{"formula": "MgY2Ag", "sg": "Fm-3m", "xc": "PET-OMAD-S (machine-learned potential)", "VRH shear modulus G [GPa]": 21.55, "E_VRH [GPa]": 56.98, "stiffness matrix element C11 [GPa]": 67.70, "stiffness matrix element C12 [GPa]": 46.06, "stiffness matrix element C44 [GPa]": 34.09, "isotropic Poisson ratio (VRH)": 0.322}
{"formula": "Mg2CdBN3", "sg": "P63/mmc", "xc": "SevenNet-0 (machine-learned potential)", "VRH shear modulus G [GPa]": 27.58, "E_VRH [GPa]": 74.87, "stiffness matrix element C11 [GPa]": 125.8, "stiffness matrix element C12 [GPa]": 82.80, "stiffness matrix element C13 [GPa]": 45.04, "stiffness matrix element C33 [GPa]": 190.9}
{"formula": "AgLuZn", "sg": "P-62m", "xc": "PBEsol", "VRH shear modulus G [GPa]": 38.55, "E_VRH [GPa]": 101.2, "stiffness matrix element C11 [GPa]": 136.0, "stiffness matrix element C12 [GPa]": 57.28, "stiffness matrix element C13 [GPa]": 78.29, "stiffness matrix element C33 [GPa]": 112.4}
{"formula": "NaAu3ZrSe4", "sg": "P-43m", "xc": "PBEsol", "VRH shear modulus G [GPa]": 12.13, "E_VRH [GPa]": 33.42, "stiffness matrix element C11 [GPa]": 71.69, "stiffness matrix element C12 [GPa]": 32.78, "stiffness matrix element C44 [GPa]": 8.75, "isotropic Poisson ratio (VRH)": 0.378}
{"formula": "Cs2CaCdBi2", "sg": "P-4m2", "xc": "PET-OMAD-S (machine-learned potential)", "VRH shear modulus G [GPa]": 9.21, "E_VRH [GPa]": 23.07, "stiffness matrix element C11 [GPa]": 31.99, "stiffness matrix element C12 [GPa]": 7.41, "stiffness matrix element C13 [GPa]": 10.09, "stiffness matrix element C33 [GPa]": 22.16}
{"formula": "AgLiIn2Se4", "sg": "I-4", "xc": "PET-OMat-S (machine-learned potential)", "VRH shear modulus G [GPa]": 13.89, "E_VRH [GPa]": 36.87, "stiffness matrix element C11 [GPa]": 46.41, "stiffness matrix element C12 [GPa]": 29.40, "stiffness matrix element C13 [GPa]": 30.44, "stiffness matrix element C33 [GPa]": 47.91}
{"formula": "Rb3NbSe3Te", "sg": "R3m", "xc": "MACE-MPA-0 (machine-learned potential)", "VRH shear modulus G [GPa]": 5.09, "E_VRH [GPa]": 13.77, "stiffness matrix element C11 [GPa]": 17.35, "stiffness matrix element C12 [GPa]": 12.99, "stiffness matrix element C13 [GPa]": 13.33, "stiffness matrix element C33 [GPa]": 31.00}
{"formula": "Y4AgAl3", "sg": "Pmmm", "xc": "PET-OMAD-S (machine-learned potential)", "VRH shear modulus G [GPa]": 21.15, "E_VRH [GPa]": 56.93, "isotropic Poisson ratio (VRH)": 0.346, "longitudinal sound speed in the polycrystalline material [km s⁻¹]": 4.264, "polycrystalline transverse sound velocity [km s⁻¹]": 2.068, "θD from the mean sound velocity [K]": 243.8}
{"formula": "ScPdGa", "sg": "P-6m2", "xc": "PET-OMat-S (machine-learned potential)", "VRH shear modulus G [GPa]": 34.50, "E_VRH [GPa]": 92.36, "stiffness matrix element C11 [GPa]": 189.8, "stiffness matrix element C12 [GPa]": 117.4, "stiffness matrix element C13 [GPa]": 59.30, "stiffness matrix element C33 [GPa]": 95.72}
{"formula": "Pd4Sn", "sg": "Cmmm", "xc": "PET-OMat-S (machine-learned potential)", "VRH shear modulus G [GPa]": 37.83, "E_VRH [GPa]": 103.5, "isotropic Poisson ratio (VRH)": 0.368, "longitudinal sound speed in the polycrystalline material [km s⁻¹]": 4.231, "polycrystalline transverse sound velocity [km s⁻¹]": 1.935, "θD from the mean sound velocity [K]": 248.2}
{"formula": "LiAsF6", "sg": "R-3", "xc": "PBEsol", "VRH shear modulus G [GPa]": 16.22, "E_VRH [GPa]": 36.49, "stiffness matrix element C11 [GPa]": 31.45, "stiffness matrix element C12 [GPa]": -1.96, "stiffness matrix element C13 [GPa]": 12.31}
{"formula": "Sc3SeS2", "sg": "Cmcm", "xc": "SevenNet-l3i5 (machine-learned potential)", "VRH shear modulus G [GPa]": 38.00, "E_VRH [GPa]": 100.6, "highest Gamma-point phonon wavenumber of the calculated cell [cm⁻¹]": 289.1, "alloy formation enthalpy from the P63/mmc parent compounds ScS and ScSe [meV atom⁻¹]": -3.133, "isotropic Poisson ratio (VRH)": 0.323, "longitudinal sound speed in the polycrystalline material [km s⁻¹]": 5.986}